First-principles data

Q: What does r2SCAN+rVV10 with HSE06 band edges give for the PdCoO₂(01-12)/AgCu₂PS₄(110) contact (remark: this method failed a lab check: a barrier's change between two metals on one substrate)?
A: The electron barrier is 1.49 eV and the hole barrier is 1.00 eV.

Task: estimate the r2SCAN+rVV10 result for P63/mmc Ho(10-10) on C2/c GdNbO4(010) (remark: this method failed a lab check: work of separation).
Answer: work of separation 1.64 J/m²

Q: What does r2SCAN+rVV10 give for Ru(0001) on top of ZnF₂(100) (remark: this method failed a lab check: a work of adhesion's change between two substrates)?
A: The work of separation is 0.94 J/m², the work of adhesion (at most twice the metal's surface energy) is 0.94 J/m² and the contact angle is 135 degrees.

Q: What does r2SCAN+rVV10 with HSE06 band edges give for the fcc Co(110)/Bi₁₂SiO₂₀(110) contact (remark: this method failed a lab check: a barrier's change between two metals on one substrate)?
A: The hole barrier is 2.03 eV.